Simulation summary

We ran r2SCAN+rVV10//rev-vdW-DF2 on the O-transfer step from adsorbed CH₃O to the Rh(100) surface, CH₃O* → CH₃* + O* (remark: not checked against measurements) and found that its reaction energy (each species adsorbed separately) is -0.29 eV.